{"formula": "the gas-phase reaction Zn(OiPr)2 + H2S → Zn(OiPr)(SH) + iPrOH", "xc": "r²SCAN-D4//PBE0-D3(BJ)", "remark": "not checked against measurements", "ΔH(298 K) of reaction [kJ mol⁻¹]": -52.5}
{"formula": "the gas-phase reaction CH3OH → HCHO + H2", "xc": "ωB97M-V//PBE0-D3(BJ)", "remark": "not checked against measurements", "enthalpy change for the reaction at 298 K [kJ mol⁻¹]": 95.9}
{"formula": "homogeneous gas-phase protolytic reaction between RhH(CO)4 and HCl producing RhCl(CO)4 and H2", "xc": "PBE0-D3(BJ)//ωB97X-D3(BJ)", "remark": "the same calculation in ωB97M-V missed its lab check on transition metals' reaction enthalpies", "molar reaction enthalpy ΔrH at T = 298 K [kJ mol⁻¹]": 12.6}
{"formula": "the gas-phase reaction Ti(NEt2)4 + H2O → Ti(NEt2)3(OH) + HNEt2", "xc": "r²SCAN-D4//PBE0-D3(BJ)", "remark": "not checked against measurements", "ΔH(298 K) of reaction [kJ mol⁻¹]": -69.6}
{"formula": "the gas-phase reaction BMe2(NHiPr) → BMe2(NH2) + propene", "xc": "CCSD(T)//PBE0-D3(BJ)", "remark": "not checked against measurements", "ΔH(298 K) of reaction [kJ mol⁻¹]": 68.5}
{"formula": "the gas-phase insertion CrO2Cl2 + SiH2 → CrO2(SiH2Cl)Cl", "xc": "ωB97M-V//ωB97X-D3(BJ)", "remark": "this method missed its lab check on transition metals' reaction enthalpies; a species has a lower, rearranged form", "molar reaction enthalpy ΔrH at T = 298 K [kJ mol⁻¹]": -290.0, "Gibbs free energy of reaction at 100 °C and 1 bar [kJ mol⁻¹]": -238.7, "Gibbs free energy of reaction at 200 °C and 1 bar [kJ mol⁻¹]": -223.9, "Gibbs free energy of reaction at 300 °C and 1 bar [kJ mol⁻¹]": -209.2, "Gibbs free energy of reaction at 400 °C and 1 bar [kJ mol⁻¹]": -194.5}
{"formula": "gas-phase formation of Rh(C2H5)(CO)2 and Al(C2H5)2Cl from RhCl(CO)2 and Al(C2H5)3 via ligand exchange", "xc": "CCSD(T)//ωB97X-D3(BJ)", "remark": "not checked against measurements", "molar reaction enthalpy ΔrH at T = 298 K [kJ mol⁻¹]": -112.8}
{"formula": "addition channel of the gas-phase MoOCl3 + SiH4 reaction leading to MoH(SiH3O)Cl3", "xc": "PW6B95-D3(BJ)//ωB97X-D3(BJ)", "remark": "not checked against measurements", "molar reaction enthalpy ΔrH at T = 298 K [kJ mol⁻¹]": -31.6}
{"formula": "gas-phase reaction CH3C(CH3)C(CH3)CH3 → CH3C(CH3)CCH3 + CH3", "xc": "r²SCAN-D4//PBE0-D3(BJ)", "remark": "not checked against measurements", "enthalpy change for the reaction at 298 K [kJ mol⁻¹]": 365.5}
{"formula": "gas-phase reaction BiH2(OiPr) → BiH2(OH) + propene", "xc": "PBE0-D3(BJ)", "remark": "not checked against measurements", "ΔH(298 K) of reaction [kJ mol⁻¹]": 72.7, "molar reaction entropy Δ_rS_m at 298 K and 1 bar [J/(mol K)]": 170}
{"formula": "gas-phase reaction MoHF3 → MoF2 + HF", "xc": "ωB97M(2)//PBE0-D3(BJ)", "remark": "not checked against measurements", "ΔH(298 K) of reaction [kJ mol⁻¹]": 206.9}
{"formula": "gas-phase reaction MoCl5 + HOSiH2OSiH2OH → Mo(OSiH2OSiH2OH)Cl4 + HCl", "case": "second reactant: a molecular model of a pair of neighbouring silanols; surface modeled: silica", "xc": "r²SCAN-D4//ωB97X-D3(BJ)", "remark": "not checked against measurements; the new group bends back onto the metal, which a surface may not allow", "molar reaction enthalpy ΔrH at T = 298 K [kJ mol⁻¹]": -61.4}